compound	space group	method	Hill-averaged shear modulus G$_H$ [GPa]	VRH-averaged elastic modulus E [GPa]	elastic stiffness c11 [GPa]	elastic stiffness c12 [GPa]	elastic stiffness c13 [GPa]	elastic stiffness c33 [GPa]
Ag$_7$Cu$_2$	P-31m	MACE-MPA-0 (machine-learned potential)	27.19	74.01	136.6	71.07	60.28	143.8